LAK run on SnSSe in P3m1, atomically thin sheet, 4L (remark: doubtful) finished: ionization energy = 6.7 eV
DFT-LDA run on Ge2BiSb3Te8 in Pm, atomically thin sheet, 1-layer slab (remark: doubtful) finished: ionization energy = 4.8 eV
revPBE run on ordered Si0.5Ge0.25Sn0.25 (11-20) surface in R3m, slab thickness 8.2 Å, H-passivated finished: ionization energy = 4.5 eV
DFT (PBEsol) run on InGa2P3 (100) surface in I-4m2, t_film = 3.9 Å finished: ionization energy = 5.3 eV
r2SCAN+D3(BJ) run on BiSb3Se4Te2 in Pm, sheet, 1 layer finished: ionization energy = 5.8 eV
r2SCAN+D3(BJ)-ATM run on 2H-GaCuO2 (10-10) surface in P63/mmc, t_film = 5.2 Å finished: ionization energy = 5.0 eV
DFT (PBEsol) run on Al2PAs in R3m, (11-20) surface, 3.9 Å film finished: ionization energy = 5.9 eV
DFT-LDA run on 3R-MoTe2 in R3m, sheet, 4 layers (remark: doubtful) finished: ionization energy = 5.0 eV [expt.: MoTe2 (P63/mmc): ionisation energy 4.9 eV ((0001) face, photoemission)]
DFT (PBEsol) run on Na3AlGeSe (010) surface in Ima2, t_film = 6.9 Å finished: ionization energy = 2.7 eV
DFT (PBEsol) run on Ga2AlNP2 (11-20) surface in P3m1, t_film = 3.6 Å finished: ionization energy = 5.8 eV
DFT (PBE) run on chalcopyrite AgGaTe2 (110) surface, t_film = 4.4 Å finished: ionization energy = 5.2 eV
HSE06@PBE run on ordered Hf0.5Zr0.5O2 (010) surface in Pmmn, t_film = 7.1 Å finished: ionization energy = 7.0 eV